formula; symmetry; system; theory; remark; result
gaseous MoCp2(OMe)2; -; name: bis(cyclopentadienyl)dimethoxomolybdenum; PBE0-D3(BJ)//ωB97X-D3(BJ); -; singlet–triplet electronic energy gap (E_T − E_S) 0.46 eV
α-cristobalite SiO2(101) with 4.9 single silanols per nm²; -; "reaction O-Hf(NEtMe)3* + H → O-Hf(NEtMe)2(NMeCHMe)* + H2 (hydrogen abstraction by a radical; following O-H* + Hf(NEtMe)4 → O-Hf(NEtMe)3* + HNEtMe; the grafted Hf is bonded to one O and one OH of the surface), 1.63 nm² cell"; HSE06-D3(BJ)//r2SCAN+rVV10; not checked against measurements; "precursor-state adsorption energy before reaction (negative = bound) 0.03 eV; overall reaction energy, from separated reactants to separated products -0.46 eV; reaction energy for the lowest-energy site found, between separated reactants and separated products -0.57 eV; reaction energy from separated reactants to adsorbed products, before desorption -0.52 eV; desorption energy of the gas-phase product 0.07 eV"
bare Ru(0001) as against amorphous SiO2 with 4.1 × 10¹⁴ OH/cm²; -; "initial uptake of RuO4 after the inhibitor thiophene (100 Pa; a full layer wherever it stays), p_precursor = 10 Pa"; transition-state theory on r2SCAN+rVV10 (no better than guessing on published processes); "this method missed its lab check on sticking probabilities; first steps on ideal surfaces, not a film's selectivity; one patch of a glass that a learned potential made; the limits are for a further step that takes 1 s or no time; the slab has a lower form; this approach missed its lab check on selectivity; uptake on Ru(0001) may be too high"; "lower bound on log10(r_uptake on Ru(0001) / r_uptake on SiO2) at 150 °C 11.3; lower bound on log10(r_uptake on Ru(0001) / r_uptake on SiO2) at 250 °C 10.0; lower bound on log10(r_uptake on Ru(0001) / r_uptake on SiO2) at 350 °C 9.1; upper end of the range of log10(rate on Ru(0001) / rate on SiO2) for uptake at 150 °C 23.4; upper end of the range of log10(rate on Ru(0001) / rate on SiO2) for uptake at 250 °C 22.0; upper end of the range of log10(rate on Ru(0001) / rate on SiO2) for uptake at 350 °C 21.1"
TaN(001)–amorphous HfO2–TaN(001) junction with O added at an areal density of 4.8 nm⁻²; -; mean line of the regular N atoms inside the electrode in a stack; PBEsol on r2SCAN geometries; "one small model of the interface; the stack has a lower, rebuilt form"; spread (standard deviation) of initial-state 1s core-level shifts among nitrogen atoms 0.13 eV
amorphous 3:1:1 indium-gallium-zinc oxide; -; "In atom (bonded to 5 O; 3.24 Å from the defect) at interstitial H (charge -1; as H on metal; nearest metals In at 1.9 Å, In at 2.1 Å, In at 2.9 Å, In at 3.2 Å and In at 3.7 Å)"; r2SCAN; "such values missed their lab check, which had only other elements; a learned potential made the glass; usually not the lowest form at this charge; includes a lasting rearrangement of the glass"; "¹¹⁵In quadrupole coupling C_Q (eQV_zz/h) -328 MHz; quadrupole asymmetry parameter η 0.87"
(210)-oriented HfSi surface; No. 62; outer planes as cut: Hf2/Hf2/Si2/Si2 at depths of 0.0/0.5/0.7/2.4 Å, axes: 6.9 × 3.8 × 5.2 Å; RPBE//rev-vdW-DF2; not checked against measurements; surface energy (at mid-range chemical potentials) 2.6 J/m^2
free-standing single layer of 1T-HfSe2 with one adsorbed chlorine atom; -; -; rev-vdW-DF2; "depends on the cell's size; one charge is never the lowest in HSE06 (negative U); such values missed their lab check"; "ε(0/1+) − E_v -0.42 eV; E_c − ε(0/1+) 0.99 eV; absolute (+1/0) transition level (vacuum level = 0) -6.11 eV"
FeAl; Pm-3m; (100) surface, 17.0 Å slab, cut between atomic planes 1.42 Å apart, with Fe outermost on one side and Al on the other, reconstructed in a cell of 2.84 × 5.68 Å, on the side cut with Al outermost, for the Fe atom 1.21 Å below the outermost atom; r2SCAN; a lower, probably false magnetic state was set aside; "q_Bader -2.48 e; shortest Fe-Al interatomic distance 2.345 Å"
gas-phase reaction TiH(OMe)3 → TiH(OMe)2 + OMe; -; -; ωB97M-V//PBE0-D3(BJ); "not checked against measurements; unsure, as CCSD(T) disagrees"; "BDE_298 403.5 kJ/mol; Gibbs free energy of reaction at 298 K and 1 bar 352 kJ/mol; Gibbs free energy of reaction at 500 K and 1 bar 313 kJ/mol; Gibbs free energy of reaction at 700 K and 1 bar 275 kJ/mol"
reaction of [Ni(H2O)6]²⁺ with C7H3NO4²⁻ in water to give [Ni(C7H3NO4)(H2O)3] and 3 H2O; -; ligand, in any protonation state: dipicolinate; ωB97M-V/SMD//B3LYP-D4 with no outer waters; "this method missed its lab check; the method's mean absolute error on like measurements is 8.1 log units"; "log K for binding at 25 °C 19.7; ΔG° of reaction at 25 °C -112.5 kJ/mol"
MgO; No. 225; F in an interstitial position (F_{i}), under the most favourable growth conditions for the dopant, Δμ_F = -3.34 eV relative to the elemental phase; r2SCAN with HSE06 band edges; "a lower state may be missing; the guest may have taken a host atom's site; not checked against measurements"; E_f(q = +1, E_F = E_VBM) 2.19 eV
a Si dangling bond (backed by two Si and one O) near the interface of Al-doped HfO2/SiO2 on Si(001); -; 0.5 Å into the Si from interface 4, the lower (001) face of Si against SiO2; HSE06; "one site in one model; shallow levels aren't counted"; "stable charge state at the Si VBM 1 e; stable defect charge at the n-type limit of the Si gap (E_F = E_CBM) 0.00 e"
amorphous In-Ga-Zn oxide (In:Ga:Zn = 1:1:2); -; O atom (bonded to 1 In, 1 Ga and 1 Zn at 1.81 to 2.16 Å), defect-free, quenched sample 1; r2SCAN; "such values missed their lab check; a learned potential made the glass"; "¹⁷O C_Q 4.70 MHz; quadrupole asymmetry parameter η 0.70"
CF2C(O)CHC(CF2)O* → CF2C(O)CHC(CF)O* + F* on Cu(111); -; -; harmonic transition-state theory on RPBE//rev-vdW-DF2; -; "log10(k_f/s⁻¹) at 200 °C 2.6; log10(k_f/s⁻¹) at 300 °C 4.5; log10(k_f/s⁻¹) at 400 °C 5.9; log10 of the reverse rate constant in s⁻¹ at 300 °C, per site at unit coverages 6.1"
Ir surface vacancy on MnP-structured IrSi(010) with mixed Ir–Si termination; -; without surface reconstruction; RPBE; "the same calculation in r2SCAN missed its lab check on pure metals' adatoms; the perfect crystal would probably distort at 0 K; a lower path may exist; this ideal face wouldn't be stable in equilibrium; the crystal distorts easily, so it may depend on the cell"; "migration barrier along [100] 0.98 eV; barrier height for migration crosswise to [100] 2.33 eV"
Ir(111), with a quarter layer of O in fcc hollows (2×2); -; "C atom (bonded to 3 H and N; one of 3 alike) of intact adsorbed NMe3, coverage 0.98 per nm²"; r2SCAN+rVV10; -; "C-H bond length (min) 1.09 Å; longest C-H bond distance 1.10 Å; C–N bond length 1.49 Å; height h above the top non-H atom of the adsorbate-free slab 1.8 Å"
a-InGaZnO4 (low density, 5.53 g/cc); -; "Ga atom (with a share of the trapped electrons; neighbours O at 1.85, 1.86 and 1.88 Å; nearest metal In at 2.69 Å; 1.16 Å from the defect) at an O vacancy (charge 0; the missing O was bonded to 2 In and 1 Ga; nearest metals Ga at 1.2 Å, In at 1.8 Å, In at 2.6 Å, Ga at 3.3 Å and Zn at 3.6 Å)"; LAK on r2SCAN geometries; "such values missed their lab check; a learned potential made the glass"; "⁷¹Ga quadrupolar coupling constant C_Q 10.4 MHz; quadrupole asymmetry parameter η 0.74"
SiO2/Si(110); -; Si dangling bond (backed by three Si, a centre of the Pb family) near the interface, in the silicon, 0.9 Å away from interface 2; HSE06; "one site in one model; this method failed its lab check"; "(0/-1) charge transition level above the VBM of amorphous SiO2 4.73 eV; CTL (0/-1) depth below the a-SiO2 CBM 2.74 eV"
a-In-Zn-O (cation ratio In:Zn = 1:5); -; "O atom (bonded to 1 In and 3 Zn; 3.21 Å from the defect) at an O vacancy (charge 0; the missing O was bonded to 4 Zn; nearest metals Zn at 1.4 Å, Zn at 1.7 Å, Zn at 2.1 Å, Zn at 2.5 Å and Zn at 3.6 Å)"; r2SCAN; "not checked against measurements; a learned potential made the glass; with the core hole its sign may differ"; "O 1s BE shift (initial state only) vs. mean O BE of the defect-free film 0.62 eV; O 1s binding energy shift in the initial-state approximation, relative to the same atom without the defect 0.28 eV"
(10-14) facet of MgCl2; -; ligand transfer Cl* + HCOOH → HCOO* + HCl, which hands HCOO to a top Mg atom (originally bonded to 5 Cl), 1.56 nm² slab cell; r2SCAN+rVV10; -; "O-Mg separation at the saddle point (bond formed in the reaction) 1.99 Å; H-Cl separation at the saddle point (bond formed in the reaction) 1.31 Å; H-O separation at the saddle point (bond broken in the reaction) 1.84 Å; Cl-Mg separation at the saddle point (bond broken in the reaction) 2.74 Å; lower limit of the imaginary vibrational frequency at the transition state 100 cm-1"
MFM capacitor at V = 0 (film: Pca21 Hf0.5Zr0.5O2 (111), both electrodes: Ru (0001)); -; 6 cation planes thick, ordered alloy, hcp Ru strained to fit the film, abrupt single-domain model, polarization counted from cubic fluorite, polarized from bottom to top, with one O vacancy just above cation plane 1 from the bottom (by its place in the cubic fluorite), on a site that is fourfold in the bulk, one per 45 Å², neutral cell, planes counted from the interface that the polarization points away from; r2SCAN+rVV10; not checked against measurements; "out-of-plane polar cation–anion displacement in cation layer 1 -0.14 Å; out-of-plane polar cation–anion displacement in cation layer 2 0.19 Å; out-of-plane polar cation–anion displacement in cation layer 3 0.18 Å; out-of-plane polar cation–anion displacement in cation layer 4 0.19 Å; out-of-plane polar cation–anion displacement in cation layer 5 0.19 Å; out-of-plane polar cation–anion displacement in cation layer 6 0.24 Å"
amorphous 1:3:6 indium-gallium-zinc oxide; -; "O atom (bonded to 2 In, 1 Ga and 1 Zn; 2.80 Å from the defect) at an O vacancy (charge 0; the missing O was bonded to 2 In, 1 Ga and 1 Zn; nearest metals Zn at 1.8 Å, In at 1.8 Å, Ga at 2.3 Å, In at 2.6 Å and Zn at 3.3 Å)"; r2SCAN; "such values missed their lab check; a learned potential made the glass; it may ionize in a larger cell; the sign means little, as η is near 1"; "¹⁷O C_Q 1.86 MHz; quadrupole asymmetry parameter η 0.93"
AlN(0001) with 75% of the top-layer Al atoms terminated by NH2 and 25% by NH3; -; etch step *Al + *NH2 + HF(g) + HF(g) → *Al-F + HF(g) + NH3(g) (HF turning NH2 into NH3, with a second HF as the proton's relay), A_cell = 1.00 nm²; r2SCAN+rVV10; "the polar slab has an unscreened field; the saddle covers only a later part of the step"; "zero-point correction to the activation barrier (from the start of the path) 0.05 eV; ZPE correction to E_TS (referenced to the separated reactants) 0.27 eV"
In atom inserted into amorphous SiBCN containing 8% H; -; mean of per-cell minimum-energy sites; r2SCAN; "not checked against measurements; the glass is a bond-switching model; the guest binds to a flaw of the glass in some cells; a charge between them is left out, as it didn't stay on the guest"; ε(1+/3+) − E_v 0.25 eV